Formula  Symmetry  System  Theory  Remark  Result
a-InGaZnO (In:Ga:Zn = 1:3:2)  -  Zn atom (bonded to 3 O; to 4 O without the defect; 2.40 Å from the defect) at an O vacancy with one H 3.6 Å away (charge -1; as H on metal; the missing O was bonded to 1 Ga and 3 Zn; the metals nearest to the vacant site are Zn at 1.2 Å, Ga at 1.6 Å, Zn at 2.4 Å, Ga at 3.0 Å and Ga at 3.5 Å)  DFT (r2SCAN)  not checked against measurements; a learned potential made the glass; metals trap two of the electrons, and in HSE06 such forms are almost never as stable as charge +1; without the cell's charged background, about 0.2 eV higher per unit of positive charge; with the core hole its sign may differ  ΔEB(Zn 1s, initial state) with respect to the pristine-film Zn average 0.48 eV; ΔEB(Zn 1s, initial state) with respect to the same site in the defect-free cell 0.55 eV
amorphous In-Ga mixed oxide with a molar In-to-Ga ratio of 1:5  -  O atom (bonded to 4 Ga; 3.76 Å from the defect) at an O vacancy (charge 0; the missing O was bonded to 3 Ga; nearest metals Ga at 1.4 Å, Ga at 1.7 Å, Ga at 2.8 Å, Ga at 3.1 Å and Ga at 3.3 Å)  DFT (r2SCAN)  such values missed their lab check; a learned potential made the glass; includes a lasting rearrangement of the glass  ¹⁷O quadrupolar coupling constant C_Q -2.16 MHz; asymmetry parameter of the nuclear quadrupole interaction 0.71
tantalum nitride (TaN)  P-6m2  Ir at an interstitial site  DFT (r2SCAN)  not checked against measurements; it pushes an atom of N off its site  Ir defect formation energy (reference: elemental bulk Ir) 12.49 eV
cassiterite (tin dioxide)  -  In-Sb pair (In_Sn–Sb_Sn), charge +1, spin 1/2, about Cs symmetry, nucleus: Sn with 6 O at 2.05 to 2.08 Å, 4.77 Å from the atom with the most spin, mean of 2 alike  r²SCAN on HSE06 geometries  -  local spin population from Voronoi analysis -0.001 electrons
α-gallium nitride  -  Be at an interstitial site, charge +2, C3v symmetry, local vibrational mode: the 3rd highest of 3, 2-fold degenerate, in a phonon gap  DFT (r2SCAN)  its lab check passed, but had no case like this  harmonic frequency ω 450 cm^-1
gas-phase dissociative electron attachment e⁻ + HiPr-fmd → (CH3)2CHNCHNH + iPr⁻  -  parent molecule: N,N'-diisopropylformamidine  CCSD(T)//ωB97X-D3(BJ)  not checked against measurements  thermochemical threshold at 0 K 3.69 eV
HCOOH* → COOH* + H* on Ru(0001) already carrying 9.8 × 10¹⁴ O adatoms/cm²  -  surface cell area 1.02 nm²  RPBE//rev-vdW-DF2  the barrier may be too high, as the path starts above the reactants' lowest state; any barrier to entering the layer is left out  apparent activation energy relative to the gas-phase reactant 1.15 eV
bond cleavage in CH3OH* to yield CH3O* and H* on Ir(111) with an acetylacetonate adlayer of 1.9 ligands nm⁻²  -  1.61 nm² cell, acac: acetylacetonate  optB88-vdW//rev-vdW-DF2  not checked against measurements  reaction energy at infinite separation of the adsorbed species 0.12 eV
monoclinic hafnia  P2_1/c  C-Ti pair (C_O–Ti_Hf), charge +1, spin 1/2, on the O site with 3 Hf at a mean 2.08 Å, about C1 symmetry, nucleus: O with 1 C at 1.39 Å, 1 Ti at 2.06 Å and 2 Hf at 2.34 to 2.56 Å, 1.39 Å from the atom with the most spin  hybrid DFT (HSE06)  this charge is never the stable one  p contribution to the site's PAW-sphere spin magnetisation 0.077 electrons
the reactant complex of the gas-phase protolysis W(CH3O)Cl4 + CH3OH → W(CH3O)2Cl3 + HCl  -  doublet  ωB97X-D3(BJ)  -  entropy relative to the separated reactants at 298 K and 1 bar -155.6 J/(mol K); Hirshfeld charge of the first reactant fragment -0.23 e; Nα − Nβ on the first reactant fragment 1.00
Rh(100) slab, initially bare, with Cl surface coverage of 0.9 atoms per square nanometre  -  removal of one surface atom as Rh(g), 1.15 nm² surface cell  r²SCAN+rVV10  not checked against measurements; an upper bound; its electronic state is in doubt  removal energy of the most easily removed site found, with surface species providing any ligands 6.30 eV
bare Cu(111)  -  Ga atom (in BrGa; bonded to Br, and to 3 Cu of the surface) of reacted GaBr3 (split into BrGa (on Cu) and 2 × Br (on Cu)), coverage 1.14 per nm²  r²SCAN+rVV10  other products may be lower  Ga–Br bond length 2.26 angstrom; shortest adsorbate–surface Ga–Cu distance 2.39 angstrom; Ga-Cu bond length to surface (max) 2.42 angstrom; z − z(top heavy atom of the adsorbate-free surface) 1.9 angstrom